- trigonal Al2 Ga2 S1 Se3 (space group P3m1, no. 156), external pressure of 3 GPa: PBE+D3(BJ) minimum optical phonon frequency ω_min at the Γ point (imaginary modes negative) 21.35 1/cm
- tetragonal ordered AlAs₀.₅Sb₀.₅ (space group P-4m2, no. 115): PET-OMat-S (machine-learned potential) minimum optical phonon frequency ω_min at the Γ point (imaginary modes negative) 77.60 1/cm
- BeBr2 (space group P3121): DFT-PBE minimum optical phonon frequency ω_min at the Γ point (imaginary modes negative) 30.43 1/cm
- InY2AlN4 (space group P3m1): PET-OMat-S (machine-learned potential) minimum optical phonon frequency ω_min at the Γ point (imaginary modes negative) 56.05 1/cm